Computed values

Compound  Symmetry  Case  Functional  Remark  Result
GaSi3C3N  Pm  neutral C vacancy (site 3 of 3), 32-atom cell, from the pure elements  PET-OMat-S+D3(BJ) (machine-learned potential)  -  formation enthalpy 4.35 eV
BiCuO3  #14  -  HISS  -  calculated band gap 2.28 eV
Ag2AuSr (11-20)  #160  9.3 Å thin film  DFT (PBEsol)  -  work function 3.81 eV
Na2ThAs2  P-3m1  -  r²SCAN+SOC  doubtful: it includes the strain energy of another functional's geometry  ΔEf -1.06 eV/atom
ordered Hf0.5Ti1.5C  #164  neutral Va_Hf, simulation box of 36 atoms  DFT (r2SCAN)  -  density of states within about 0.4 eV of the Fermi energy 0.741 states/eV per atom
211 MAX phase AlCTa2  -  Pt_Al, 1-in-8 replacement  N12  -  density of states within about 0.4 eV of the Fermi energy 0.360 states/eV per atom
SiSSe  C2/m  As substituting for S, 10% As  r²SCAN+D3(BJ)  doubtful  calculated widest gap in the density of states around EF 1.248 eV
MgS3Te4Zn6  #8  I_Te (site 3 of 4), 1-in-12 replacement  hybrid DFT (HSE06)  -  calculated widest gap in the density of states around EF 1.863 eV; calculated E_LUMO − E_HOMO 0.000 eV
CaNiO8Sc4  #160  Cl_O (next to 1 Ni and 3 Sc), 1-in-16 replacement  DFT (PBEsol)  -  total spin moment ms of the cell 3 μB; maximum site-projected spin moment 1.520 μB
Ga5Ti4V (110)  #123  3.9 Å thin film  PBEsol+DMFT  -  largest long-lived d-shell local moment in the paramagnetic state 2.204 μB; largest instantaneous d-shell moment m_inst 2.792 μB; ratio of the quasiparticle effective mass to the band mass 2.152
ordered Cd0.25Zn0.375Hg0.375S0.25Te0.75  #5  -  WC  doubtful: it includes the strain energy of another functional's geometry  ΔEf -0.34 eV/atom
BaNiO2 (100)  #63  11.3 Å thin film  hybrid DFT (HSE06)  -  calculated band gap 1.86 eV
BHfRh3  #221  neutral Va_Hf, simulation box of 35 atoms  DFT (LDA)  doubtful  total spin moment ms of the cell 0.000 μB
KCaClBr2  Cmcm  Rb substituting for K, 1 in 6  hybrid DFT (HSE06)  -  calculated widest gap in the density of states around EF 5.851 eV; calculated E_LUMO − E_HOMO 5.851 eV
AlAsC2Nb4  #187  neutral As_Nb (site 2 of 2), 32-atom supercell, referenced to the pure elements  DFT (LDA)  doubtful: it includes the strain energy of another functional's geometry  formation enthalpy 4.03 eV
Fe2ScV (110)  #123  4.1 Å thin film  DFT (r2SCAN)  doubtful  work function 3.63 eV